Computed values

Compound; System; Method; Remark; Nuclear quadrupole coupling constant C_Q of ²H [MHz]; Asymmetry parameter η of the electric field gradient tensor
amorphous InGaZnO4 (cooled at 270 K/ps); "H atom (neighbours Zn at 1.62 Å (which has 3 O), In at 1.77 Å (5 O); nearest O at 2.37 and 2.52 Å) at interstitial H (charge -1; as H on metal; nearest metals Zn at 1.6 Å, In at 1.8 Å, Ga at 2.5 Å, Zn at 3.0 Å and In at 3.2 Å)"; LAK on r2SCAN geometries; "such values missed their lab check, which had only other elements; a learned potential made the glass; usually not the lowest form at this charge"; 0.096; 0.17
a-InZnO (In:Zn = 1:2); "H atom (neighbours Zn at 1.60 Å (which has 3 O), In at 1.96 Å (5 O); nearest O at 2.39 and 2.46 Å) at interstitial H (charge -1; as H on metal; nearest metals Zn at 1.6 Å, In at 2.0 Å, Zn at 2.3 Å, Zn at 2.8 Å and In at 3.3 Å)"; LAK on r2SCAN geometries; "such values missed their lab check, which had only other elements; a learned potential made the glass; usually not the lowest form at this charge"; 0.067; 0.36
a-InGaZnO (In:Ga:Zn = 1:4:1); "H atom (of a hydroxyl; nearest O at 0.991 and 1.68 Å; its O has Ga at 1.92 Å (which has 5 O), Ga at 2.04 Å (5 O), In at 2.55 Å (6 O)) at interstitial H (charge -1; as a hydroxyl; nearest metals Ga at 2.4 Å, Ga at 2.5 Å, In at 2.6 Å, Ga at 2.7 Å and In at 2.9 Å)"; DFT (r2SCAN); "such values missed their lab check, which had only other elements; a learned potential made the glass; metals trap two of the electrons, and in HSE06 such forms are almost never as stable as charge +1; includes a lasting rearrangement of the glass"; 0.207; 0.06
a-InGaZnO (In:Ga:Zn = 4:1:1); "H atom (of a hydroxyl; nearest O at 0.980 and 2.63 Å; its O has In at 2.18 Å (which has 6 O), In at 2.18 Å (6 O), In at 2.27 Å (6 O)) at interstitial H (charge -1; as a hydroxyl; nearest metals Zn at 2.3 Å, In at 2.5 Å, In at 2.6 Å, In at 2.6 Å and In at 2.8 Å)"; LAK on r2SCAN geometries; "such values missed their lab check, which had only other elements; a learned potential made the glass; it may ionize in a larger cell; metals trap two of the electrons, and in HSE06 such forms are almost never as stable as charge +1"; 0.257; 0.06
a-InGaZnO (In:Ga:Zn = 1:2:1); "H atom (neighbours Zn at 1.66 Å (which has 4 O), In at 1.81 Å (4 O); nearest O at 2.44 and 2.62 Å) at an O vacancy holding one H (charge -1; as H on metal; the missing O was bonded to 1 In, 1 Ga and 1 Zn; nearest metals In at 2.0 Å, Zn at 2.1 Å, Ga at 2.6 Å, Ga at 3.2 Å and Zn at 3.5 Å)"; HSE06 on r2SCAN geometries; "such values missed their lab check, which had only other elements; a learned potential made the glass; metals trap two of the electrons, and in HSE06 such forms are almost never as stable as charge +1; includes a lasting rearrangement of the glass"; 0.091; 0.09
amorphous In-Ga oxide (In:Ga = 1:1); "H atom (neighbours In at 1.91 Å (which has 5 O), In at 2.13 Å (5 O), In at 2.44 Å (5 O); nearest O at 2.61 and 2.68 Å) at an O vacancy holding one H (charge +1; as H on metal; the missing O was bonded to 4 In; nearest metals In at 2.2 Å, In at 2.3 Å, In at 2.4 Å, In at 2.5 Å and In at 3.7 Å)"; DFT (r2SCAN); "such values missed their lab check, which had only other elements; a learned potential made the glass"; 0.044; 0.36
a-InZnO (In:Zn = 1:1); "H atom (neighbours Zn at 1.73 Å (which has 3 O), In at 2.14 Å (5 O), In at 2.23 Å (5 O); nearest O at 2.67 and 2.71 Å) at an O vacancy holding one H (charge +1; as H on metal; the missing O was bonded to 3 In and 1 Zn; nearest metals Zn at 2.0 Å, In at 2.2 Å, In at 2.2 Å, In at 2.7 Å and Zn at 3.3 Å)"; LAK on r2SCAN geometries; "such values missed their lab check, which had only other elements; a learned potential made the glass"; 0.034; 0.62
a-InGaZnO (In:Ga:Zn = 2:1:1); "H atom (of a hydroxyl; nearest O at 0.997 and 1.73 Å; its O has Zn at 2.06 Å (which has 5 O), Ga at 2.08 Å (5 O), In at 2.12 Å (6 O)) at interstitial H (charge +1; as a hydroxyl; nearest metals Zn at 2.5 Å, Ga at 2.5 Å, In at 2.6 Å, Ga at 2.7 Å and In at 2.8 Å)"; DFT (r2SCAN); "such values missed their lab check, which had only other elements; a learned potential made the glass"; 0.200; 0.02